At the DFT (PBEsol) level, Ta3VC4 (P2_1/m) (+2% isotropic strain within the (001) plane) shows a unit cell dimension a of 5.466 Å, a b-axis length of 3.160 Å, a c lattice constant of 10.12 Å, a mass per unit volume of 12.39 g cm⁻³, an average nearest-neighbour interatomic distance of 2.173 Å and a shortest C nearest-neighbour distance of 2.097 Å.
According to DFT (PBEsol), Ga2Al2N3As (Pm) (-1% axial strain in the [100] direction) has a unit cell dimension a of 5.423 Å, a b-axis length of 3.348 Å, a c lattice constant of 5.856 Å, a mass per unit volume of 4.847 g cm⁻³, an average nearest-neighbour interatomic distance of 1.974 Å and a shortest Al nearest-neighbour distance of 1.844 Å.
According to DFT (PBE), TaV2MoO6 (R3) has a unit cell dimension a of 4.896 Å, a c lattice constant of 15.34 Å, a mass per unit volume of 7.426 g cm⁻³, an average nearest-neighbour interatomic distance of 2.004 Å, a shortest Ta nearest-neighbour distance of 2.068 Å and a distance from Ta to its farthest first-shell neighbor of 2.147 Å.
According to DFT (PBEsol), rutile GeO2 (P42/mnm) (at 9 GPa) has a unit cell dimension a of 4.360 Å, a c lattice constant of 2.869 Å, a mass per unit volume of 6.371 g cm⁻³, an average nearest-neighbour interatomic distance of 1.871 Å, a shortest O nearest-neighbour distance of 1.871 Å and a distance from O to its farthest first-shell neighbor of 1.881 Å. As measured, GeO2 (rutile, P42/mnm) at ambient pressure has a = 4.39, c = 2.86 Å. As measured, GeO2 (tetragonal, P42/mnm) at ambient pressure has a density of 6.24 g/cm³.
At the DFT (r2SCAN) level, Ru5Pt3 (P-6m2) (+2.4% isotropic strain within the (0001) plane) shows a unit cell dimension a of 2.791 Å, a c lattice constant of 17.39 Å, a mass per unit volume of 15.44 g cm⁻³, an average nearest-neighbour interatomic distance of 2.660 Å, a shortest Pt nearest-neighbour distance of 2.723 Å and a distance from Pt to its farthest first-shell neighbor of 2.846 Å.
At the DFT (PBE) level, CSi3 (P3m1) shows a unit cell dimension a of 3.411 Å, a c lattice constant of 5.902 Å, a mass per unit volume of 2.688 g cm⁻³, an average nearest-neighbour interatomic distance of 2.034 Å, a shortest Si nearest-neighbour distance of 1.925 Å and a distance from Si to its farthest first-shell neighbor of 2.361 Å.
At the DFT (PBE) level, YMn4Ni5In2 (P4/mbm) shows a unit cell dimension a of 8.343 Å and a c lattice constant of 5.152 Å.
At the DFT (r2SCAN) level, MgSnCd2O4 (C2/m) (external pressure of 12 GPa) shows a unit cell dimension a of 10.69 Å, a b-axis length of 3.191 Å, a c lattice constant of 5.764 Å, a mass per unit volume of 7.448 g cm⁻³ and an average nearest-neighbour interatomic distance of 2.199 Å.
According to DFT (PBE), FePtSb (P-62m) (external pressure of 4 GPa) has a unit cell dimension a of 7.580 Å, a c lattice constant of 2.988 Å, a mass per unit volume of 12.49 g cm⁻³, an average nearest-neighbour interatomic distance of 2.675 Å, a shortest Sb nearest-neighbour distance of 2.631 Å and a distance from Sb to its farthest first-shell neighbor of 2.988 Å.
According to DFT (PBE), TaNbO5 (Pm) (+1% biaxial strain in the (010) plane) has a unit cell dimension a of 3.905 Å, a b-axis length of 3.871 Å, a c lattice constant of 6.908 Å, a mass per unit volume of 5.850 g cm⁻³, an average nearest-neighbour interatomic distance of 1.932 Å and a shortest Nb nearest-neighbour distance of 1.881 Å.
At the DFT (PBEsol) level, Mg3ZnO4 (Pm-3m) shows a unit cell dimension a of 4.228 Å, a mass per unit volume of 4.444 g cm⁻³, an average nearest-neighbour interatomic distance of 2.114 Å and a minimum distance from Zn to any other atom of 2.114 Å.
According to DFT (r2SCAN), Si3Ge5 (Cm) (+1% isotropic strain within the (001) plane) has a unit cell dimension a of 14.80 Å, a b-axis length of 3.969 Å, a c lattice constant of 6.789 Å, a mass per unit volume of 4.224 g cm⁻³, an average nearest-neighbour interatomic distance of 2.409 Å and a shortest Si nearest-neighbour distance of 2.398 Å.